r2SCAN+rVV10 run on an NbOI2-type monolayer of NbOI2, at +4% biaxial strain, relaxed from a polar start (remark: not checked against measurements) finished: d_min(Nb–O) for Nb with CN = 6 = 1.78 Å, longest Nb-O distance for 6-coordinate Nb = 2.27 Å, d_min(Nb–I) for Nb with CN = 6 = 2.78 Å, longest Nb-I distance for 6-coordinate Nb = 2.93 Å